First-principles data

When the (11-21) surface of Sc2MoO6 [P321] is calculated with r²SCAN, the surface energy is 0.9 J/m2.